GGA-PBE gives ZrVPt2Si2 in #31 (spins ferromagnetic) a total magnetic moment per atom of 0.2 μB/atom.
PBE+D3(BJ) gives TiMoSe4 in #187 (+1.5% uniaxial strain along [0001], other dimensions held) a DOS within ~0.2 eV of EF of 0.219 states/eV per atom, an energy relative to the unstrained structure of 0.674 meV/atom and a σ (uniaxial, tension positive) of 0.736 GPa.
revPBE gives Cd2SeS in #31 (+1.5% biaxial strain in the (001) plane, other dimensions held) an orientationally averaged effective hole mass (harmonic average) of 0.259 m₀, an energy relative to the unstrained structure of 4.001 meV/atom and a half-trace of the in-plane stress tensor (compression negative) of 1.453 GPa.
GGA-PBE gives ScTiO3 in #167 an average volume per atom of 11 Å³/atom.
GGA-PBE predicts that Sc3Ga2AlN6 in Cm (at 12 GPa) has an average volume per atom of 12 Å³/atom.
GGA-PBEsol predicts that ZrHf3O8 in #21 (+2% biaxial strain in the (010) plane) has a unit-cell edge length a of 5.741 Å, a lattice constant b of 10.26 Å, a cell length c of 5.741 Å, a ρ of 7.411 g/cm³, an average distance from each atom to its closest neighbor of 2.077 Å and a shortest O nearest-neighbour distance of 2.073 Å.
MS2 gives GePb2C2 in #160 a DOS within ~0.2 eV of EF of 0.193 states/eV per atom.
optB88-vdW predicts that HfTi3O8 in #3 (remark: doubtful: it includes the strain energy of another functional's geometry) has a formation energy from the elements of -3.5 eV atom⁻¹.
r²SCAN gives TaNb in #65 (remark: without LO-TO splitting) a highest phonon wavenumber at q = 0 (without LO–TO splitting) of 168 1/cm.
DFT-LDA gives Sn2SSe in P4/mmm a ρ of 5.915 g/cm³, an average distance from each atom to its closest neighbor of 2.902 Å, a unit-cell edge length a of 4.104 Å, a cell length c of 5.806 Å and an average nearest-neighbor distance at the 6-coordinate Sn site of 2.903 Å.
r²SCAN gives Ga6Al2TeSe7 in #156 (+1% biaxial strain in the (10-10) plane) a me* of 0.49 m₀.
r²SCAN gives NbPO5 in Cc (remark: doubtful: it includes the strain energy of another functional's geometry) a formation energy from the elements of -2.4 eV atom⁻¹.
GGA-PBE gives ZrTiN2 in #123 (-1.5% uniaxial strain along [001]) a DOS within ~0.2 eV of EF of 0.398 states/eV per atom and an avg. Fermi velocity vF of 7.621 10⁵ m/s.
GGA-PBE predicts that cubic potassium hexachlorohafnate has a shear modulus (VRH average) of 5.75 GPa, a Young's modulus (Voigt–Reuss–Hill average) of 14.79 GPa, a second-order elastic constant C11 of 17.48 GPa, a second-order elastic constant C12 of 8.53 GPa and a second-order elastic constant C44 of 6.80 GPa.
DFT-LDA gives V3Co3SnGeSi2 in Pm (on the lattice of Mo3Co3SnGeSi2) a DOS within ~0.2 eV of EF of 1.016 states/eV per atom and a largest atomic spin magnetic moment of 0.077 μ_B.
HSE predicts that ScAlN2 in P4/mmm (-0.8% biaxial strain in the (100) plane) has a calculated bandgap of 1.8 eV.
MACE-MPA-0 (machine-learned potential) predicts that BaSrHf2O6 in #65 has a formation energy from the elements of -3.5 eV atom⁻¹.
GGA-PBE gives Mg2Zn3S5 in #160 (-1.5% biaxial strain in the (0001) plane) an orientationally averaged effective hole mass (harmonic average) of 0.521 m₀.
PET-OMat-S (machine-learned potential) predicts that antiperovskite Sc3SnC has an average volume per atom of 19 Å³/atom.
GGA-PBEsol gives CuMnSb in I-4m2 (-4.5% uniaxial strain along [100]) a cell length c of 6.117 Å, a ρ of 7.555 g/cm³, an average distance from each atom to its closest neighbor of 2.570 Å, a shortest Cu nearest-neighbour distance of 2.569 Å, a longest Cu bond length in the first coordination shell of 2.593 Å and an average transverse strain of 1.710 %.
rigid-ion Morse (force field) predicts that ZrGe2SiO8 in C2 has an average volume per atom of 19 Å³/atom.
r²SCAN gives AgIr3Ni2 in #156 a DOS within ~0.2 eV of EF of 0.830 states/eV per atom, a spin polarisation of the electronic states near the Fermi level of -12.71 % and a largest atomic spin magnetic moment of 0.967 μ_B.
r²SCAN predicts that LaPd2Ge2 in #139 (at 8 GPa) has an average volume per atom of 18 Å³/atom.
GGA-PBE predicts that ZrPtSi2 in #31 (on the lattice of ZrNiSi2) has a calculated bandgap of 0.0 eV.